DFT results

Hg1 Mg1 O2 (space group R-3m); r²SCAN+rVV10; orientation-averaged dn/dp 8.15 10⁻³ per GPa; highest AO figure of merit for longitudinal acoustic waves 15.97 10⁻¹⁵ s³/kg; max. Brillouin FOM (n⁷p²/ρv) 181.7 10⁻⁹ m² s/kg
Ag1 Se1 (space group Pbca), temperature: 300, bands: hse06, carriers: holes, doping: 19; phonons at Γ and the response to a field (r²SCAN); DC dielectric constant specified in the AMSET settings 14.5; effective PO phonon energy ħω_PO 7 meV
As3 K1 Zn4 (space group R-3m); r²SCAN+rVV10; net spin moment 0.00 μB/atom
S2 Sn1 Ta1 (space group P63/mmc); Meep, on r²SCAN+rVV10; contrast for dense lines and spaces on the mask 94.8 %; mask ΔBF between two pitches 6.1 nm
V5MoGe2 (space group P-4m2), spin-orbit: if heavy; r²SCAN with the coupling to phonons; γ (r2SCAN, with SOC correction if any) 48.47 mJ/(mol K²)
N8 Si4 V1 W1 (space group Pmma); r2SCAN; V/N 10.3 Å3/atom
Br3 Cl3 Na2 Sn2 (space group R3); r²SCAN, of the electrons alone, at long wavelengths; n_max − n_min 0.023; refractive index 1.904
Ag1 Au1 Ga2 S4 (space group Pbam); r²SCANh; net spin moment 0.00 μB/atom
Na3 Nb2 O6 Ta1 (space group P-6m2), temperature: 300, mass of: Ta, mass: 92.9; Boltzmann equation in r²SCAN, with Ta's mass set to 92.9; coherence fraction κ_C/(κ_P + κ_C) at 300 K from r2SCAN BTE calculations with one element's mass modified 0.89 %; relative weight of four-phonon processes in the scattering of heat-conducting phonons at 300 K after changing the mass of one atomic species (r2SCAN Boltzmann transport) 6.7 %; phonon mean free path at 50% cumulative lattice thermal conductivity at 300 K (BTE, r2SCAN, one element's mass changed) 39.4 nm; r2SCAN phonon thermal conductivity in the a direction at 300 K from Boltzmann transport theory with one element's mass artificially altered 39.47 W/mK; b-axis lattice thermal conductivity at 300 K (BTE, r2SCAN) with the atomic mass of one element changed 39.47 W/mK; r²SCAN Boltzmann transport lattice thermal conductivity κ_lat along c at 300 K with an artificial mass for one element 6.08 W/mK
MnPdO4 (space group P21/c); r²SCAN+U; formation enthalpy -1.17 eV/atom
As4 Be1 Cd1 (space group Pc); r²SCAN+rVV10; formation enthalpy -0.11 eV/atom
Ga1 La1 O6 Sn1 Sr1 (space group P21); r2SCAN; D_calc 6.76 g/cm³; energy above the lowest-energy combination of other phases 20 meV per atom; cohesive energy E_c 5.59 eV/atom